compound & symmetry & system & method & calculated minimum direct energy gap [eV] \\
\hline
Na3TeF & Pm-3m & at 6 GPa & QSGW & 5.779 \\
LaNaOTe & P4/nmm & - & DD-RSH-CAM+SOC & 3.385 \\